{"formula": "Au2S", "sg": "Pn-3m", "case": "at 1.5 GPa", "xc": "PBEsol", "lowest zone-centre optic mode frequency (negative when imaginary) [cm^-1]": 11.49}
{"formula": "MoPb2", "sg": "I4/mmm", "xc": "PBE", "lowest zone-centre optic mode frequency (negative when imaginary) [cm^-1]": 87.76}
{"formula": "BC8 Si", "case": "at 4.5 GPa", "xc": "PBE", "lowest zone-centre optic mode frequency (negative when imaginary) [cm^-1]": 148.6}
{"formula": "ZnPbPAs", "sg": "P3m1", "xc": "LDA", "lowest zone-centre optic mode frequency (negative when imaginary) [cm^-1]": 39.20}
{"formula": "YSc2N3", "sg": "C2/m", "case": "under biaxial strain of +1% in the (001) plane", "xc": "MACE-MPA-0+D3(BJ) (machine-learned potential)", "lowest zone-centre optic mode frequency (negative when imaginary) [cm^-1]": 168.6}
{"formula": "WGe2", "sg": "I4/mmm", "case": "under biaxial strain of +0.5% in the (100) plane", "xc": "PBEsol", "lowest zone-centre optic mode frequency (negative when imaginary) [cm^-1]": 169.3}
{"formula": "B2Al4NAs5", "sg": "P3m1", "xc": "PET-MAD-S 1.6 (machine-learned potential)", "lowest zone-centre optic mode frequency (negative when imaginary) [cm^-1]": -343.8}
{"formula": "ZnSiO3", "sg": "Imm2", "xc": "rigid-ion Morse (force field)", "lowest zone-centre optic mode frequency (negative when imaginary) [cm^-1]": -25.81}